First-principles data

| Compound | Space group | Case | Functional | Remark | Result |
|---|---|---|---|---|---|
| HF2⁻-induced splitting of Ge(OH)F2-OGe(OH)3 (GeO2 model cluster) at its Ge–O bond under aqueous conditions | - | microsolvated by 3 extra waters, 1 mol/L etchant, associative route | PBE0-D3(BJ)/SMD//B3LYP-D4 | this method missed its lab check | free energy of transition state TS4 relative to the separated reactants, Ge-F formation with transfer of one H, 25 °C -8.0 kJ mol⁻¹; ΔG of adduct intermediate IM4 with respect to the separate reactants at 25 °C -42.9 kJ mol⁻¹; G(TS5) − G(separated reactants) for H transfer at 25 °C -31.6 kJ mol⁻¹; free energy of intermediate 5 (adduct) at 25 °C with respect to the separated reactants -38.3 kJ mol⁻¹; ΔG‡ of the Ge-O bond-breaking transition state TS6 with respect to the separated reactants at 25 °C -20.4 kJ mol⁻¹ |
| Nb at the Σ5 (210)[001] symmetric tilt grain boundary in fcc Ir | - | one solute atom per 0.83 nm² | DFT (r2SCAN) | only its sign was checked against measurements; the fracture surfaces are metastable | Rice-Wang change in work of separation per solute atom, solute at its most stable site on either fracture surface (negative if embrittling) -0.10 eV; change in work of separation per unit area (solute at its most stable site on either fracture surface) -0.02 J/m² |
| Si(110):F (1 F per top Si) | - | etch step (*Si)(*SiF)SiF2 + F(g) → (*Si)SiF3 + *SiF• (F• breaking the Si-Si chain bond; once the site has reacted with 1 F2), 1.25 nm² slab model | r²SCAN+rVV10 | its k-points omit Γ, so the gap may be too wide | highest occupied level of the slab relative to the vacuum level before reaction -7.08 eV; vacuum-aligned LUMO level of the starting slab -5.07 eV; vacuum-aligned highest occupied level of the product slab, free of gaseous products -6.09 eV; E_LUMO of the reacted slab (E_vac = 0, any gas product removed) -5.13 eV |
| 2H-molybdenum disulfide | - | nearest-neighbor Ta_Mo–H_i pair, 2H polytype, at the measured lattice, charge 0, atom: Mo with 1 H at 1.83 Å and 6 S at 2.39 to 2.44 Å, 1.8 Å from the defect | HSE06 ΔSCF on r²SCAN geometries | such values missed their lab check, which had only other elements | Mo 3d core-electron binding energy shift (ΔCEBE) relative to the pristine lattice 0.34 eV |
| gallium nitride | P6_3mc | (10-10) cleavage through a layer of substitutional In on Ga sites, wurtzite, 1.51 In atoms/nm² (1 per 4 primitive surface cells), charge-neutral supercell, cleaved across an interlayer spacing of 1.84 Å, both faces terminated by Ga and N | HSE06 on r²SCAN geometries | not checked against measurements | relaxed ΔW_sep per In atom (bulk-to-surface E_seg, negative if embrittling) -0.18 eV; relative change in relaxed work of separation with respect to the pure crystal -1.2 %; ideal work of separation to form two relaxed surfaces 3.54 J/m² |
| clean Co(0001) surface | - | C atom (in C3H9Si; bonded to 3 H and Si; one of 3 alike) of the adsorbed product of the step SiHMe3 → SiMe3* + H*, adsorbed at a surface density of 1.19 × 10¹⁴ per cm² | r²SCAN on r²SCAN+rVV10 geometries | the product may have lower forms | Bader atomic charge q(C) in the electronic ground state -0.71 e; C Bader charge (core-hole state, incl. hole charge) -1.38 e; ΔN_Bader of the adsorbate (core-hole state minus ground state, overestimates charge transfer) 0.50 |
| Ru/o-Hf0.5Zr0.5O2/Ru stack in short circuit ((111)-oriented Pca2_1 film, (0001)-oriented metal) | - | 6 cation planes thick, ordered alloy, hcp Ru strained to fit the film, abrupt single-domain model, polarization counted from cubic fluorite, with Zr in place of all the outermost cations at its top interface, polarized toward the top interface | LDA on r²SCAN+rVV10 geometries | not checked against measurements | change in electron barrier height at the top interface relative to the stoichiometric interface 0.07 eV |
| cubic yttrium oxide | - | Bi_Y, on Y bonded to 6 O at 2.28 Å on average, magnetization 1 μB per cell at charge -1 and 0 μB per cell at charge -2, not the lowest-energy form at charge -2 | HISS | one charge is never the lowest (negative U); such barriers missed their lab check, and real ones can be far lower | electron capture barrier E_b (classical, CCD, initial charge state q = -1) 0.01 eV; non-radiative electron-capture barrier by Marcus theory, starting from charge state -1 0.00 eV |
| In at the Cu(111)/h-BN interface (coherent, 2 BN layers) | - | area per solute 0.66 nm², supercell with 1:1 surface cells, rotation angle 0°, in-plane strains in BN of 0.7% and 0.7% | rev-vdW-DF2 | the same calculation in r2SCAN missed its lab check; an idealized interface, with no sites tried inside the BN | free-surface minus interface segregation energy per solute atom (Rice-Wang, negative = embrittling), with the solute on the Cu fracture surface -0.31 eV |
| scandium trialuminide | Pm-3m | migration of the S interstitial, at 1 bar S2, assuming a dilute solution and no compound formation | RPBE + harmonic transition-state theory on rescaled r²SCAN geometries and vibrations | not checked against measurements | log10 permeability in atoms/(m·s) at 400 °C 0.2 |
| cleavage of the Si–Si bond in the Si cluster model Si(SiH3)(OH)2-SiH3 by aqueous OH⁻ | - | microsolvated by 4 extra waters, 1 mol/L etchant, associative route | ωB97M-V/SMD//B3LYP-D4 | this method missed its lab check | ΔE_elec of the reactant complex vs. separated reactants -86.5 kJ mol⁻¹; electronic energy change from the separated reactants to the first transition state (forming the Si-O bond) -43.9 kJ mol⁻¹; first-intermediate (adduct) electronic energy relative to the free reactants -65.4 kJ mol⁻¹; electronic energy change from the separated reactants to the second transition state, in which the Si–Si bond is cleaved -60.0 kJ mol⁻¹; electronic energy ΔE of intermediate 2 (after bond scission, with a new group bound to the centre) referenced to the free reactants -91.5 kJ mol⁻¹; ΔE(TS3, H transfer) relative to isolated reactants -70.0 kJ mol⁻¹ |
| baddeleyite-type hafnium oxide | - | nearest-neighbor F_O–In_Hf pair, most favourable atomic arrangement for each defect charge | DD-r²SCAN | not checked against measurements | defect relaxation volume for q = 0 2.8 Å³; slope of the defect formation energy versus biaxial strain in the (001) plane (tensile positive) for charge state 0 -45 meV/%; formation energy change per unit tensile strain under [100] uniaxial stress, defect charge 0 -22 meV/% |
| CH3NC(CH3)NCH2 adsorbed on Ni/Si-terminated NiSi(010) (axes b < a < c) | - | - | rev-vdW-DF2 | this method missed its lab check on binding energies | harmonic Gibbs free energy of adsorption at 10 Pa and 200 °C -2.25 eV; harmonic Gibbs free energy of adsorption at 10 Pa and 300 °C -1.93 eV; harmonic Gibbs free energy of adsorption at 10 Pa and 400 °C -1.61 eV |
| dissociation of adsorbed CH3CH2OH into adsorbed CH3CHOH and H on Pt(111) | - | - | harmonic transition-state theory on RPBE//rev-vdW-DF2 | the reactant is unbound in this method, so this means little | log10 of the forward rate coefficient in s⁻¹ at 200 °C 7.7; log10 of the forward rate coefficient in s⁻¹ at 300 °C 8.6; log10 of the forward rate coefficient in s⁻¹ at 400 °C 9.3 |
| one F atom replacing one O atom in amorphous In-Ga-Zn oxide (In:Ga:Zn atomic ratio 4:1:1) | - | avg. over sites | DD-PBE0 | a learned potential made the glass; not checked against measurements; a lower hop is often missed; one hop doesn't show how mobile it is | lowest F hopping barrier, q = +1 1.63 eV |
| surface reaction CH3OH_ads → CH2OH_ads + H_ads on Ru(0001) with 5.9 × 10¹⁴ cm⁻² of preadsorbed C2H5 | - | lateral cell area: 1.02 nm² | optB88-vdW//rev-vdW-DF2 | the same calculation in rev-vdW-DF2 missed its lab check on clean surfaces' barriers; the barrier may be too high, as the path starts above the reactants' lowest state; it binds differently on the clean surface | ΔE_a,app (covered − clean), with gas-phase reference states 0.87 eV |
| amorphous In-Ga-Zn oxide (In:Ga:Zn = 1:4:1) | - | In atom (with a share of the trapped electrons; neighbours O at 2.03, 2.14 and 2.19 Å; nearest metal Ga at 2.53 Å; 3.4 Å from the defect) at interstitial H (charge -1; as a hydroxyl; nearest metals Ga at 2.5 Å, Ga at 2.7 Å, In at 2.7 Å, In at 2.7 Å and Zn at 2.8 Å) | DFT (r2SCAN) | a learned potential made the glass; metals trap two of the electrons, and in HSE06 such forms are almost never as stable as charge +1; includes a lasting rearrangement of the glass | change in s-orbital occupation in the atomic sphere relative to the same atom in the defect-free structure 0.16 |
| SiH2Cl on Si-terminated C54 TiSi2(111) with preadsorbed CH3 (10.3 nm⁻²) | - | lateral cell area: 1.36 nm² | rev-vdW-DF2 | the surface itself rearranges; the layer has a lower arrangement that the search missed; may include a further rebuilding of the surface | shortest bond between an Si atom of the adsorbate and an Si atom of the surface 2.35 Å; closest Si(ads)–Ti(surf) contact 2.69 Å; closest H(ads)–Ti(surf) contact 1.90 Å; longest Si-H bond length in the adsorbate 1.57 Å; d(Si–Cl) in the adsorbate 2.12 Å |
| rupture of the Si–N linkage upon HF2⁻ attack on SiF3–NHSi(NH2)3 (a molecular model of silicon nitride) in aqueous media | - | microsolvated by 3 extra waters, 1 mol/L etchant, associative route | ωB97M-V/SMD//B3LYP-D4 | this method missed its lab check | ΔG of the reactant complex vs. separated reactants (25 °C) 23.6 kJ mol⁻¹; ΔG of TS1 for Si-F bond formation at 25 °C with respect to the separate reactants 36.4 kJ mol⁻¹; ΔG(INT1, adduct) at 25 °C relative to separated reactants -45.4 kJ mol⁻¹; ΔG of TS2 vs. separated reactants (Si–F formation, 25 °C) -14.1 kJ mol⁻¹; free energy of intermediate 2 (an adduct) with respect to the isolated reactants at 25 °C -49.0 kJ mol⁻¹; G(TS3, H transfer) − G(isolated reactants) at 25 °C -23.9 kJ mol⁻¹ |
| fifth intermediate in the aqueous cleavage of the Ti-O bond of Ti(OSiH3)2(OH)-OSiH3 (a cluster model of a silicate of Ti) by H2O2 (keeping its O-O bond) | - | 3 further explicit waters, etchant at 1 mol/L, a path on which the metal first binds the new group; at this point: with the bond whole and a new group other than water on the metal | B3LYP-D4/C-PCM | - | length of the Ti–O bond to the leaving group 2.151 Å |
| α-cristobalite SiO2(101) with 4.9 single silanols per nm² | - | band of the O-H stretch of hydrogen-bonded OH2 bonded to Mg (one mode per cell) at the reacting site before the step Mg-O-H* + HfCl4 → Mg-O-HfCl3* + HCl (earlier: MgCp2 binds at O-H and loses Cp as CpH, then H2O replaces the grafted group's Cp with OH, releasing CpH), 1.6 nm² cell | rev-vdW-DF2 | not checked against measurements; other bonds also changed, which the equation doesn't show | infrared band strength per cell for out-of-plane polarisation 210 km/mol |
| Si dangling bond with three O back bonds near the interface of SiO2 on 4H-SiC{0001} polar faces | - | 4.6 Å into the amorphous SiO2 from interface 1, the Si face, (0001), of 4H-SiC against SiO2, total charge 0, reaction: Si-H + H2S → Si-SH + H2 | r²SCAN + harmonic transition-state theory | one path at one site in one model; an end point may not be fully relaxed; the path dips below its end; the products have a lower arrangement; only H's modes are counted; no tunnelling; not checked against measurements | ratio of reverse rate constants for H and D, k_r(H)/k_r(D), at 125 °C 1.9; ratio of reverse rate constants for H and D, k_r(H)/k_r(D), at 400 °C 2.0 |
| RhCl* + H* → Rh* + HCl* on Rh(100) | - | - | harmonic transition-state theory on rev-vdW-DF2 | this method missed its lab check on barriers; freeing the products takes more than this barrier; no saddle, and the path may rise further; a reactant or product has no intact minimum | log10 of the forward reaction rate per site in s⁻¹ at unit coverages and 200 °C -1.7; log10 of the forward reaction rate per site in s⁻¹ at unit coverages and 300 °C 1.2; log10 of the forward reaction rate per site in s⁻¹ at unit coverages and 400 °C 3.2 |
| HNMe2 adsorbed on GaAs(100)-(2×2), ending in As dimers with one H each | - | coverage 0.78 per nm², intact | r²SCAN+rVV10 | - | shortest bond length between an N atom of the adsorbate and an As atom of the surface 2.56 Å |
| diamond (carbon) | - | S_C, μ_tot(q = 0) = 0 μB, μ_tot(q = -1) = 1 μB | HISS | such values missed their lab check | emission linewidth at 0 K for hole capture by the -1 charge state 0.39 eV |
| hydroxylated monoclinic ZrO2(-111), with 4.5 bridging OH per nm² | - | N atom (in C6H16HfN2; bonded to 2 C and Hf, and to Zr of the surface) of the adsorbed product of the step O-H* + O-Hf(NEtMe)3* → (O)2Hf(NEtMe)2* + HNEtMe (earlier: Hf(NEtMe)4 binds at O-H and loses NEtMe as HNEtMe), coverage 0.75 per nm² | HSE06 ΔSCF on r²SCAN+rVV10 geometries | not checked against measurements; the product may have lower forms | N 1s binding energy shift vs. N bound to 2 C and Hf in gaseous TEMAH -0.28 eV |
| otherwise clean (10-10)-oriented AlN surface | - | reaction H2O(g) + H* → OH* + H2(g) (exchange with a surface group; the molecule's H atom bonds to the surface group's H atom, and the rest of the molecule stays on the surface) at a surface Al atom, lateral cell area of 1.23 nm² | ωB97M-V//r²SCAN+rVV10 | not checked against measurements | E_a (relative to the adsorbed state) 0.58 eV; ΔE_TS with reactants at infinite separation as reference -0.94 eV; E_a,rev (from adsorbed products) 0.45 eV |
| Ge(111):H (1 H per top Ge) | - | etch step (*Ge)GeH3 + HF(g) → *GeH + GeH3F(g) (HF breaking the last Ge-Ge back bond), 1.25 nm² slab model | transition-state theory on HSE06-D3(BJ)//r²SCAN+rVV10 | r2SCAN+rVV10 missed its lab check on barriers | decadic logarithm of the barrier-crossing frequency per vacant site in s⁻¹ from the gas at 1 Torr and 25 °C -25.9; decadic logarithm of the barrier-crossing frequency per vacant site in s⁻¹ from the gas at 1 Torr and 250 °C -13.7; decadic logarithm of the barrier-crossing frequency per vacant site in s⁻¹ from the gas at 1 Torr and 600 °C -7.1; log10 of the forward rate constant (s⁻¹) at 25 °C, starting from the adsorbed reactant -18.8 |
| Pmc21 MgZnO2 doped with 2.6×10^21 cm^-3 In on Zn sites (12.5% substitution) | - | long-range-ordered alloy, regularly spaced neutral dopants, constrained to the pristine r2SCAN cell, no SO coupling | HSE06 on r²SCAN geometries | this method missed its lab check | a-axis optical effective mass of the pure host with the Fermi level rigidly shifted to give the same electron density 0.567 m_e; rigid-band electron optical mass along [010] of the dopant-free host at the same carrier concentration 0.584 m_e; optical effective mass for E ∥ c (pure host, rigid bands, equal electron count) 0.574 m_e |
| clean Mo(110) surface | - | band of the rock of CH2 bonded to C and S (mixed with the rock of CH3 bonded to C; one mode per cell) at the reacting site after the step EtSH → SEt* + H* (EtSH dissociates at a bond to H), A_cell = 1.1 nm² | DFT (PBEsol) | not checked against measurements; the product may have lower forms | infrared band strength per cell for out-of-plane polarisation 0.0 km/mol |
| N_O at the 180° domain wall on (010) in polar orthorhombic ZrO2 (space group Pca2_1) | - | tetragonal mode preserved across the wall, polar layers in registry, charge state -1, defect at (0.25, 0.25, 0.25) in the nonpolar parent cell, 4-fold coordinated O site, one defect per 54 Å² of wall, wall motion with O remaining inside its cation tetrahedron | r²SCAN on r²SCAN+rVV10 geometries | not checked against measurements | pristine-wall migration barrier for the same area of wall 0.056 eV |
| amorphous Ga-Zn-O with Ga:Zn = 1:5 | - | O atom (bonded to 1 Ga and 2 Zn; 2.75 Å from the defect) at an O vacancy (charge +2; the missing O was bonded to 4 Zn; nearest metals Zn at 2.3 Å, Zn at 2.4 Å, Zn at 2.6 Å, Zn at 3.3 Å and Zn at 3.4 Å) | HSE06 on r²SCAN geometries | such values missed their lab check; a learned potential made the glass | C_Q (e²qQ/h) of ¹⁷O 4.08 MHz |